Simulation summary

When the band of the antisymmetric C-H stretch of CH3 bonded to C (4 modes per cell) at the reacting site after the step O-H* + SiMe3(NEt2) → O-SiMe2(NEt2)* + CH4 on α-cristobalite SiO2(101) with 4.9 single silanols per nm² (1.6 nm² cell) is calculated with rev-vdW-DF2 (remark: not checked against measurements; the product may have lower forms), the infrared intensity per cell for polarization perpendicular to the surface is 14 km/mol.
When the Lu<sub>Hf</sub>-W<sub>Hf</sub> complex in m-HfO<sub>2</sub> (lowest-energy configuration for each charge state) is calculated with DD-r2SCAN (remark: the supercell may bias an open shell's anisotropy; not checked against measurements), the lowest principal value of the defect elastic dipole, q = -1, Fermi energy at the valence-band maximum (expansion positive) is 1.1 eV, the intermediate principal component of the defect elastic dipole in charge state -1, Fermi energy at the valence-band maximum, positive for a defect that expands the host is 2.8 eV and the largest principal value of the elastic dipole tensor in charge state -1 with the Fermi level at the VBM (positive for lattice expansion) is 7.9 eV.
We ran HSE06 on r2SCAN geometries on an O atom (bonded to 3 Ga; 2.84 Å from the defect) at an O vacancy holding two H (charge +2; as one H on metal and a hydroxyl; the missing O was bonded to 3 Ga; nearest metals Ga at 1.7 Å, Ga at 2.1 Å, Ga at 2.9 Å, Ga at 3.3 Å and Ga at 3.4 Å) in amorphous Ga2O3 (remark: such values missed their lab check; a learned potential made the glass) and found that its NQCC C_Q for ¹⁷O is 6.71 MHz.
When a surface Mo atom (bonded to 2 O and 10 Mo, and to C of the adsorbate; 1.0 Å below the adsorbate-free surface's top heavy atom) beside reacted Hf(MeCp)2Me(OMe) (split into C13H17HfO (on Mo and O) and CH3 (on Mo)) on Mo(110) with half a monolayer of O adsorbed at three-fold hollows in a (2×1) pattern (at a coverage of 0.55/nm²) is calculated with RPBE ΔSCF on r2SCAN+rVV10 geometries (remark: its lab check passed, but had no case like this; other products may be lower), the Mo 3d5/2 core-level binding energy (CLBE, Fermi-level reference, aligned to one measured peak) is 228.33 eV and the Mo 3d5/2 core-level shift with respect to the substrate line is 0.43 eV.
When the reaction Ru(CH2CHCH2)2(cod)* → Ru(CH2CHCH2)2* + cod* on Ru(0001) precovered with 1.9 CH2CHCH2 per nm² (1.59 nm² cell, cod: 1,5-cyclooctadiene) is calculated with RPBE//rev-vdW-DF2 (remark: DFT didn't follow the whole path; the saddle is mainly another motion than the bond's breaking; the reactant is unbound in this method, so this means little), the E<sub>a</sub> from the adsorbed reactant is 2.61 eV.
We ran HSE on the Sb<sub>Si</sub>-Te<sub>Si</sub> complex in Si (M<sub>tot</sub> = 0 μ_B at q = +3, M<sub>tot</sub> = 1 μ_B at q = +2) (remark: the pair isn't bound at some charges; such energies were too low in their lab check) and found that its vertical transition energy for radiative electron capture, initial charge state +3 is 0.90 eV and its vertical optical transition energy for hole ionization at q = +3 is 0.24 eV.
We ran r²SCAN on an In atom (bonded to 6 O; 3.69 Å from the defect) at interstitial H (charge +1; as a hydroxyl; nearest metals Ga at 2.5 Å, In at 2.5 Å, In at 2.6 Å, In at 2.6 Å and In at 3.1 Å) in a-In-Ga-O (cation ratio In:Ga = 3:1) (remark: not checked against measurements; a learned potential made the glass; without the cell's charged background, about 0.2 eV higher per unit of positive charge; with the core hole its sign may differ) and found that its initial-state In 1s core-level binding energy shift relative to the In average in the defect-free film is 0.02 eV and its initial-state In 1s core-level shift (CLS) from the same atom's binding energy in the pristine structure is -0.03 eV.
When the reaction O-H* + Ti(NMe2)4 → O-Ti(NMe2)3* + HNMe2 (first ligand exchange) on Ge(100)-(2×1) with OH-Ge-Ge-H dimers, all oriented the same way along the row (surface cell area 1.28 nm²) is calculated with ωB97M-V//r2SCAN+rVV10 (remark: not checked against measurements), the E<sub>ads</sub> before reaction (negative = bound) is -0.93 eV, the reaction energy ΔE, separated reactants → separated products is -1.43 eV, the energy change from separated reactants to products still adsorbed on the surface is -1.53 eV and the energy needed to release the adsorbed product into the gas phase is 0.09 eV.
When isolated Cd atom on defective free-standing ML 1T-ZrS<sub>2</sub> (one V_S, upper S sublayer) is calculated with RPBE on r2SCAN+rVV10 geometries (remark: the same calculation in r2SCAN+rVV10 missed its lab check), the E<sub>sheet</sub> + E<sub>free</sub> atom − E<sub>sheet</sub>+atom at the most stable site is 0.32 eV, the ΔE<sub>TS</sub> for atom permeation, referenced to the gas-phase atom is 3.01 eV, the energy of the lowest-energy site referenced to the adatom on the pristine sheet is -0.54 eV and the saddle-point energy for permeation through the sheet, relative to an adatom on the pristine sheet is 2.79 eV.
When a surface O atom (bonded to H and Zr, and to Si of the adsorbate; 0.2 Å above the adsorbate-free surface's top heavy atom) beside intact adsorbed SiH2Cl2 on hydroxyl-covered monoclinic ZrO<sub>2</sub>(-111) with a bridging OH density of 4.5 × 10¹⁴ cm⁻² (at a coverage of 0.75/nm²) is calculated with r2SCAN ΔSCF on r2SCAN+rVV10 geometries (remark: its lab check passed, but had no case like this; at best metastable, as a reacted form is lower; a bond of the surface opens), the O 1s BE (vs. E<sub>vac</sub> of the adsorbate-free surface, one-point calibration to experiment) is 536.96 eV, the O 1s core-level shift with respect to the substrate line is 2.30 eV, the initial-state contribution to the substrate-referenced oxygen 1s binding-energy shift is 0.98 eV and the final-state (screening) contribution to the O 1s binding energy shift from the substrate line is 1.32 eV.
We ran HSE06 ΔSCF on r2SCAN+rVV10 geometries on a C atom (bonded to 3 H and N; C-N 1.51 Å) of intact adsorbed SiMe3(NMe2) on AlN(0001) with 3/4 ML of F (1 ML = one per top-layer Al atom) (at a coverage of 1.00/nm²) (remark: its lab check passed, but had no case like this; the slab has an unscreened polarization field; the slab's own field lowers the top's lines by roughly 0.55 eV against the substrate's; a bond of the surface opens) and found that its C 1s BE (vs. E<sub>vac</sub> of the adsorbate-free surface, one-point calibration to experiment) is 291.63 eV.
When the electron-impact appearance of py⁺ from gaseous TiCl<sub>4</sub>(py), with neutral TiCl<sub>4</sub> and 2 e⁻ as co-products (py: pyridine) is calculated with PBE0-D3(BJ)//ωB97X-D3(BJ) (remark: not checked against measurements), the 0 K thermochemical threshold energy is 9.61 eV.